First-principles data

A N_O-V_Ga pair in monoclinic Ga₂O₃ (with the Ga site 4-coordinated by O (⟨d⟩ = 1.84 Å) and the O site 3-coordinated by Ga (⟨d⟩ = 1.87 Å), net spin moment 0 μ_B at q = +2, 1 μ_B at q = +1) was studied in HISS (remark: one charge is never the lowest (negative U); the same atoms are lower as another defect; it has rearranged away from the named sites; such barriers missed their lab check, and real ones can be far lower), where its activation barrier for capture of an electron at charge +2, Marcus model equals 0.02 eV.

A Cᵢ center in monoclinic ZrO₂ in P2₁/c (total magnetic moment 0 μB for q = +2 and 1 μB for q = +1) was studied in HSE06 (remark: one charge is never the lowest (negative U); such barriers missed their lab check, and real ones can be far lower), where its activation barrier for capture of an electron at charge +2, Marcus model equals 0.00 eV.

Within r2SCAN, a Re_Al center in alpha-Al₂O₃ (total magnetic moment 3 μB for q = +1 and 2 μB for q = 0) (remark: such barriers missed their lab check, and real ones can be far lower) is found to have an activation barrier for capture of an electron at charge +1, Marcus model of 0.97 eV, a classical hole trapping barrier from configuration-coordinate potential energy curves, defect charge 0 before capture of 2.17 eV and a hole capture barrier from Marcus theory (initial charge state 0) of 2.14 eV.

A P_C-V_C pair in 4H-SiC (hexagonal and quasi-cubic C sites, net spin 1 μB at charge +2 and 0 μB at charge +1, metastable configuration at charge +2) was studied in HSE06 (remark: such barriers missed their lab check, and real ones can be far lower), where its activation barrier for capture of an electron at charge +2, Marcus model equals 1.05 eV, its classical hole trapping barrier from configuration-coordinate potential energy curves, defect charge +1 before capture equals 0.07 eV and its hole capture barrier from Marcus theory (initial charge state +1) equals 0.06 eV.

Within HISS, a Pᵢ center in cubic InP in F4̄3m (total magnetic moment 0 μB for q = +1 and 1 μB for q = 0) (remark: a lower electronic state was found; other motions may carry the capture; one vibration describes it poorly; from an extrapolated curve; such barriers missed their lab check, and real ones can be far lower) is found to have a hole capture barrier from Marcus theory (initial charge state 0) of 0.00 eV.

An Ir_Ga center in zinc blende GaP (total magnetic moment 3 μB for q = -1 and 2 μB for q = -2) was studied in DD-r2SCAN (remark: the spin is unsure; such barriers missed their lab check, and real ones can be far lower), where its activation barrier for capture of an electron at charge -1, Marcus model equals 0.10 eV.

Within r2SCAN, a Sn_La center in hexagonal La₂O₃ in P3̄m1 (spin-polarized, total moment 0 μB at charge state +1 and 1 μB at charge state 0, not the lowest-energy structure but a metastable one at charge state 0) (remark: one charge is never the lowest (negative U); the carrier changes its orbital on the way; one vibration describes it poorly; the host also self-traps holes; from an extrapolated curve; such barriers missed their lab check, and real ones can be far lower) is found to have a hole capture barrier from Marcus theory (initial charge state 0) of 0.09 eV.

Ca on Hf's site next to interstitial H in monoclinic HfO2 in P21/c (net spin 0 μB at charge +1 and 1 μB at charge 0, in a metastable form at charge 0) was studied in HSE06 (remark: one charge is never the lowest (negative U); the carrier changes its orbital on the way; one vibration describes it poorly; the host also self-traps holes; from an extrapolated curve; such barriers missed their lab check, and real ones can be far lower), where its hole capture barrier from Marcus theory (initial charge state 0) equals 0.41 eV.

A V_Be center in wurtzite BeO in P6₃mc (total magnetic moment 2 μB for q = 0 and 1 μB for q = -1) was studied in HSE06 (remark: the carrier changes its orbital on the way; such barriers missed their lab check, and real ones can be far lower), where its hole capture barrier from Marcus theory (initial charge state -1) equals 0.18 eV.

Within r2SCAN, a B_Mg center in rock salt MgO (total magnetic moment 1 μB for q = 0 and 0 μB for q = -1) (remark: one vibration describes it poorly; from an extrapolated curve; such barriers missed their lab check, and real ones can be far lower) is found to have an activation barrier for capture of an electron at charge 0, Marcus model of 0.41 eV and a hole capture barrier from Marcus theory (initial charge state -1) of 1.28 eV.

A Sn_In-V_O pair in bixbyite In₂O₃ (6-coordinate In site, mean In–O bond length 2.19 Å, spin-only moments 0 μB (charge +3) and 1 μB (charge +2)) was studied in HSE06 (remark: one charge is never the lowest (negative U); the pair isn't bound at some charges; the host also self-traps holes; from an extrapolated curve; such barriers missed their lab check, and real ones can be far lower), where its hole capture barrier from Marcus theory (initial charge state +2) equals 1.34 eV.

Cr on Ti's site in anatase TiO2 in I41/amd (net spin 2 μB at charge 0 and 3 μB at charge -1) was studied in r2SCAN (remark: the carrier changes its orbital on the way; such barriers missed their lab check, and real ones can be far lower), where its activation barrier for capture of an electron at charge 0, Marcus model equals 0.01 eV.